Simulation summary

| compound | space group | system | functional | remark | theoretical band gap [eV] | experiment |
|---|---|---|---|---|---|---|
| orthorhombic W2Ni2TiHf | Imm2 | - | HSE03 | - | 0.00 | - |
| LaPdGa6 | P4/mmm | - | r2SCAN meta-GGA | - | 0.00 | - |
| zincblende SiGe | F-43m | +2.4% biaxial strain parallel to (110) | HSE06 hybrid DFT | - | 0.99 | Si0.5Ge0.5 (alloy, amorphous): optical gap = 1.45 eV (film, hydrogenated a-Si,Ge:H, about 50 at.% Ge, glow discharge, Tauc plot) |
| trigonal TiZrHfBa3O9 | P3m1 | +2% (0001) biaxial strain, out-of-plane dimension fixed | M06-SX | - | 4.49 | - |
| trigonal MgCd2SeTe2 | P3m1 | - | WC | - | 0.42 | - |
| SnGe4SiN8 | R3m | - | GGA-PBEsol | - | 1.51 | - |
| RbLi2H3 | I4/mmm | - | PBEsol+D3(BJ) | - | 2.63 | - |
| rhombohedral CdAuNiSr | R3m | - | HISS | - | 0.00 | - |
| tetragonal Al5PtTi | P4/mmm | - | r2SCAN meta-GGA | - | 0.00 | - |
| hexagonal Mo3V3Ge2Si | P-62m | - | r2SCAN+SOC | - | 0.00 | - |
| monoclinic Al2SSe2 | Cm | using the Ga2SSe2 cell parameters | DD-RSH-CAM | - | 2.79 | - |
| orthorhombic SnAu2BaTe4 | I222 | - | HSE06 hybrid DFT | - | 0.87 | - |
| hexagonal CuCo | P63/mmc | - | r2SCAN meta-GGA | - | 0.00 | - |
| trigonal Ti2HfSiC4 | P3m1 | +1.6% biaxial strain parallel to (0001) | DD-RSH-CAM | - | 1.42 | - |
| delafossite InAgO2 | R-3m | +0.8% biaxial strain parallel to (11-20) | M08-SO | doubtful: the step to a band edge, which was taken from another method's bands, may not hold here | 4.40 | unstrained InAgO2 (R-3m): band gap = 2.0 eV |
| tetragonal Sn5Se4Te | I4/mmm | - | DFT-LDA | - | 0.00 | SnSe0.8Te0.2 (alloy, Pnma): optical gap = 0.6 eV (298 K, Te content approximately 20%, near solubility limit) |
| CoRu3Ni4 | P4/mmm | on the lattice of CoPt3Ni4 | TASK | - | 0.00 | - |
| AcCuOTe | P4/nmm | - | HSE06 hybrid DFT | - | 2.20 | - |
| VCo3Al2 | P4/mmm | +1.2% uniaxial strain along [001] | TASK | - | 0.00 | - |
| Sb2S5 | Fdd2 | - | evGW0@r2SCAN | - | 3.47 | - |
| TaNb5N10 | Cm | - | r2SCAN meta-GGA | - | 1.16 | - |
| Ba2TiSnO6 | Fm-3m | - | HSE06 hybrid DFT | - | 4.49 | - |
| rhombohedral Al2InSc2N5 | R-3m | - | HSE06 hybrid DFT | - | 1.98 | - |
| rhombohedral Ge3N2 | R-3m | - | HSE06 hybrid DFT | - | 0.00 | - |
| La3RuZn2 | P4/mmm | -0.8% biaxial strain in the (001) plane | r2SCAN meta-GGA | - | 0.00 | - |
| rhombohedral CuAuF6 | R-3 | shear strain of +4.5% between the [0001] and [11-20] directions | HISS | - | 0.25 | - |
| rhombohedral ScSr2SbO6 | R-3 | - | r2SCAN+D3(BJ)-ATM | - | 4.64 | - |
| orthorhombic TiHfS4 | Imma | - | DFT-LDA | - | 0.00 | - |
| BaY2O4 | Fd-3m | +0.75% biaxial strain in the (110) plane | OFR2 | - | 3.36 | - |
| tetragonal PdMoZr2 | P4/mmm | using the Ti2MoPd cell parameters | r2SCAN meta-GGA | - | 0.00 | - |
| monoclinic Ta6C5 | C2/m | -1% biaxial strain parallel to (001) | r2SCAN+SOC | - | 0.00 | - |
| rhombohedral RbHS | R3m | at a pressure of 3 GPa | DFT-LDA | - | 2.99 | - |